Computed values

Task: estimate the r²SCAN result for ZnGeO3 ilmenite.
Answer: mass per unit volume 6.27 g cm⁻³, energy above the lowest-energy combination of other phases 16 meV/atom and cohesive energy Ec 4.53 eV per atom

Q: What does r²SCAN give for Na2InAlSn4 in C2?
A: The mass per unit volume is 4.77 g cm⁻³, the energy above the lowest-energy combination of other phases is 8 meV/atom and the cohesive energy Ec is 2.83 eV per atom.

Q: What does r²SCAN give for Ir2MnSn in Fm-3m?
A: The mass per unit volume is 14.90 g cm⁻³ and the total density of states (TDOS) at EF is 0.282 per eV per atom.

Task: estimate the r²SCAN result for Ag3Au3In in Imm2.
Answer: mass per unit volume 13.52 g cm⁻³ and total density of states (TDOS) at EF 0.26 per eV per atom

Q: What does r2SCAN+rVV10 give for ThSn2N in P4/nmm?
A: The mass per unit volume is 8.35 g cm⁻³, the energy above the lowest-energy combination of other phases is 204 meV/atom, the cohesive energy Ec is 5.37 eV per atom and the total density of states (TDOS) at EF is 0.59 per eV per atom.

Task: estimate the r²SCAN result for CaYP2 in R-3m.
Answer: mass per unit volume 3.31 g cm⁻³, energy above the lowest-energy combination of other phases 191 meV/atom, cohesive energy Ec 4.64 eV per atom and total density of states (TDOS) at EF 0.74 per eV per atom

Task: estimate the r2SCAN+rVV10 result for Na3LiFeH6 in R-3c.
Answer: mass per unit volume 2.11 g cm⁻³, energy above the lowest-energy combination of other phases -21 meV/atom and cohesive energy Ec 2.49 eV per atom

Task: estimate the r²SCAN result for Ti2V2C3 in Cmmm.
Answer: mass per unit volume 5.18 g cm⁻³, energy above the lowest-energy combination of other phases 30 meV/atom, cohesive energy Ec 6.71 eV per atom and total density of states (TDOS) at EF 0.37 per eV per atom

Task: estimate the PBEsol result for SrAg4Au in P-6m2.
Answer: mass per unit volume 9.54 g cm⁻³, energy above the lowest-energy combination of other phases -1 meV/atom and total density of states (TDOS) at EF 0.36 per eV per atom

Task: estimate the r²SCAN result for B4C3 in R-3m.
Answer: mass per unit volume 2.29 g cm⁻³, energy above the lowest-energy combination of other phases 515 meV/atom, cohesive energy Ec 6.36 eV per atom and total density of states (TDOS) at EF 0.31 per eV per atom

Q: What does r2SCAN+rVV10 give for Mo3Si4O8S6 in P-62m?
A: The mass per unit volume is 3.58 g cm⁻³ and the cohesive energy Ec is 5.87 eV per atom.

Q: What does r2SCAN+rVV10 give for GeTe in P63mc?
A: The mass per unit volume is 4.45 g cm⁻³, the energy above the lowest-energy combination of other phases is 156 meV/atom and the cohesive energy Ec is 3.18 eV per atom.
In the lab, GeTe (R3m) shows a density of 6.2 g/cm³ (approximate) and a cohesive energy of 589 kJ/mol, or 3.05 eV per atom (heats of formation).

Q: What does r²SCAN give for ScTiB4 in P6/mmm?
A: The mass per unit volume is 4.07 g cm⁻³, the energy above the lowest-energy combination of other phases is 2 meV/atom, the cohesive energy Ec is 6.57 eV per atom and the total density of states (TDOS) at EF is 0.24 per eV per atom.

Q: What does r²SCAN give for Li3CdGeP3 in Cc?
A: The mass per unit volume is 3.35 g cm⁻³, the energy above the lowest-energy combination of other phases is 34 meV/atom and the cohesive energy Ec is 2.98 eV per atom.

Q: What does r²SCAN give for Ca4MgNi in F-43m?
A: The mass per unit volume is 2.19 g cm⁻³, the energy above the lowest-energy combination of other phases is 37 meV/atom, the cohesive energy Ec is 2.49 eV per atom and the total density of states (TDOS) at EF is 0.76 per eV per atom.

Q: What does HSE06 give for TmBiO3 in R3c?
A: The mass per unit volume is 8.99 g cm⁻³ and the energy above the lowest-energy combination of other phases is 44 meV/atom.

Task: estimate the r²SCAN result for K4MgP14 in C2/c.
Answer: mass per unit volume 1.96 g cm⁻³, energy above the lowest-energy combination of other phases 30 meV/atom and cohesive energy Ec 3.21 eV per atom

Q: What does r²SCAN give for WOsB4 in P-6m2?
A: The mass per unit volume is 12.51 g cm⁻³, the energy above the lowest-energy combination of other phases is 61 meV/atom, the cohesive energy Ec is 7.11 eV per atom and the total density of states (TDOS) at EF is 0.29 per eV per atom.

Task: estimate the r²SCAN result for Ta2HgC in P63/mmc.
Answer: mass per unit volume 15.49 g cm⁻³, energy above the lowest-energy combination of other phases 127 meV/atom, cohesive energy Ec 6.39 eV per atom and total density of states (TDOS) at EF 0.31 per eV per atom

Task: estimate the r2SCAN+rVV10 result for HgZn2Al2 in Immm.
Answer: mass per unit volume 7.70 g cm⁻³, energy above the lowest-energy combination of other phases 104 meV/atom, cohesive energy Ec 2.22 eV per atom and total density of states (TDOS) at EF 0.30 per eV per atom

Q: What does r²SCAN give for CaY3O2N2 in I4/mmm?
A: The mass per unit volume is 5.36 g cm⁻³, the energy above the lowest-energy combination of other phases is 51 meV/atom, the cohesive energy Ec is 6.28 eV per atom and the total density of states (TDOS) at EF is 0.17 per eV per atom.

Task: estimate the r²SCAN result for TmCuTe2 in P2/m.
Answer: mass per unit volume 7.40 g cm⁻³ and energy above the lowest-energy combination of other phases 29 meV/atom

Task: estimate the r²SCAN result for LiCaO in P4/mmm.
Answer: mass per unit volume 2.22 g cm⁻³, cohesive energy Ec 4.08 eV per atom and total density of states (TDOS) at EF 0.175 per eV per atom

Q: What does r2SCAN+rVV10 give for ErOI in P4/nmm?
A: The mass per unit volume is 7.51 g cm⁻³ and the energy above the lowest-energy combination of other phases is -135 meV/atom.

Task: estimate the r2SCAN+rVV10 result for Rb3Bi2As5 in P41.
Answer: mass per unit volume 4.84 g cm⁻³ and cohesive energy Ec 2.67 eV per atom

Task: estimate the r²SCAN result for AlTiN2 in R-3m.
Answer: mass per unit volume 4.79 g cm⁻³, energy above the lowest-energy combination of other phases 216 meV/atom, cohesive energy Ec 6.03 eV per atom and total density of states (TDOS) at EF 0.32 per eV per atom

Task: estimate the PBEsol result for Hf8S in P-62m.
Answer: mass per unit volume 13.28 g cm⁻³, energy above the lowest-energy combination of other phases 96 meV/atom and total density of states (TDOS) at EF 0.80 per eV per atom

Q: What does r²SCAN give for 2H-CuCoO2?
A: The mass per unit volume is 6.56 g cm⁻³, the energy above the lowest-energy combination of other phases is -57 meV/atom and the cohesive energy Ec is 4.69 eV per atom.

Q: What does r2SCAN+rVV10 give for realgar (As4S4) in P21/c?
A: The mass per unit volume is 3.60 g cm⁻³, the energy above the lowest-energy combination of other phases is 22 meV/atom and the cohesive energy Ec is 3.21 eV per atom.
As measured, it has a density of 3.506 g/cm³ (α, 292 K).

Task: estimate the r²SCAN result for K3MgTiBr9 in P63.
Answer: mass per unit volume 3.38 g cm⁻³, energy above the lowest-energy combination of other phases 16 meV/atom and cohesive energy Ec 3.21 eV per atom

Task: estimate the r²SCAN result for V2Mo in I4/mmm.
Answer: mass per unit volume 7.85 g cm⁻³, energy above the lowest-energy combination of other phases 12 meV/atom, cohesive energy Ec 5.08 eV per atom and total density of states (TDOS) at EF 1.21 per eV per atom

Q: What does r2SCAN+rVV10 give for PtSi2As2 in P21/c?
A: The mass per unit volume is 7.30 g cm⁻³, the energy above the lowest-energy combination of other phases is 133 meV/atom, the cohesive energy Ec is 4.63 eV per atom and the total density of states (TDOS) at EF is 0.12 per eV per atom.